DFT results

Crystal	System	Theory	Remark	Bond distance R(O–Ga) [Å]	O–Hf bond length to the adsorbate [Å]
InGaZnO$_{4}$ (amorphous, 6.9 surface OH per nm²)	surface O atom (bonded to Ga, and to Hf of the adsorbate; 0.4 Å below the adsorbate-free surface's top heavy atom) beside the adsorbed product of the step O-H* + HfCl4 → O-HfCl3* + HCl, adsorbed at an areal density of 0.86/nm²	r2SCAN+rVV10	one small patch, and a learned potential made the glass; the surface is metastable, as it has a lower form; the product may have lower forms	1.83	1.86